DFT results

Cs2TlInI4 (P2/m, no. 10) / HSE06@PBE / theoretical band gap: 3.1 eV
Sb2Se3 (Pnma), sheet, 1 layer / PBE+D3 / electron affinity: 4.4 eV; vs experimental value: Sb2Se3 (Pnma): electron affinity = 4.15 eV
cubic BaSnO3 (Pm-3m), Au substituting for Ba, 25% Au / DFT-PBEsol / net spin moment of the cell: 1 μB / largest spin moment on one atom: 0.450 μB
BiSb3Te4Se2, ultrathin sheet / PET-OMat-S+D3(BJ) (machine-learned potential) / energy of mixing from BiSb3Te6 and BiSb3Se6 as such sheets: 12.49 meV/atom
HfNiSi2 (Pmn2_1, no. 31) / DFT-PBE / density of states within about 0.2 eV of the Fermi level: 0.273 states/eV per atom
Ag4GeCS6 (Cm), (010) surface, 17.7 Å film / DFT-HSE06 / theoretical smallest direct gap: 1.661 eV
In2Al5GaAs8 (Imm2, no. 44) / SCAN / hole mass (harmonic mean over directions): 0.194 m_e
Ge5SiN8 (I-4, no. 82), bismuth-for-germanium substitution (site 2 of 2), 1 out of 10 / DFT (LDA) (remark: doubtful) / net spin moment of the cell: 0.484 μB / largest spin moment on one atom: 0.068 μB
NbS2 (P4_2/mnm, no. 136) / SevenNet-0 (machine-learned potential) / formation energy: -0.8 eV/atom; vs experimental value: NbS2 (phase not stated): formation enthalpy = -1.23 eV/atom (298.15 K)
IrPt (R-3m, no. 166), gold-for-platinum substitution, 1 out of 16 / DFT-r2SCAN / density of states within about 0.4 eV of the Fermi level: 1.239 states/eV per atom
MgAg2 (Immm), (001) surface, 8.8 Å film / PBE+SOC (remark: doubtful: it includes the strain energy of another functional's geometry) / surface energy: 1.1 J/m2
Li2Au3Sn (C2/m, no. 12) / DFT-PBE / formation energy: -0.4 eV/atom